DFT results

Compound & Symmetry & Functional & Remark & Result & expt. \\
\hline
Cd$_{2}$Mn$_{3}$Te$_{5}$ & Cm & r²SCAN+rVV10 & - & largest atomic moment 4.37 μB; magnetisation 0.00 T; lead of parallel spins over the best other order -82 meV per magnetic atom & - \\
Rb2CuFeCl6 & C2/m & r²SCAN+U+rVV10 & the magnetic order is undecided & largest atomic moment 3.57 μB; magnetisation 0.00 T; lead of parallel spins over the best other order -8 meV per magnetic atom & - \\
LaFeRhO6 & P21/m & r²SCAN+U & - & largest atomic moment 3.65 μB; magnetisation 0.00 T; lead of parallel spins over the best other order -6 meV per magnetic atom & - \\
AuUS & P4/nmm & DFT-PBE & - & largest atomic moment 2.25 μB; magnetisation 0.54 T; size of the spin polarisation at Fermi level 68 %; lead of parallel spins over the best other order 16 meV per magnetic atom & - \\
SrNi$_{3}$O$_{6}$ & R3 & r²SCAN+rVV10 & - & largest atomic moment 1.39 μB; magnetisation 0.00 T; lead of parallel spins over the best other order -24 meV per magnetic atom & - \\
Ni$_{2}$MnO$_{4}$ & Imma & DFT-r2SCAN & - & largest atomic moment 2.83 μB; magnetisation 0.51 T; size of the spin polarisation at Fermi level 100 % & - \\
Cr$_{3}$MoSe$_{6}$ & R$\bar{3}$ & DFT-r2SCAN & - & largest atomic moment 2.99 μB; magnetisation 0.00 T; lead of parallel spins over the best other order -16 meV per magnetic atom & - \\
PdPtF6 & R-3 & DFT-r2SCAN & - & largest atomic moment 1.39 μB; magnetisation 0.22 T; lead of parallel spins over the best other order 5 meV per magnetic atom & saturation moment per atom 0.212 μB (LiSbF6 type, 4.2 K, magnetization vs 1/H) \\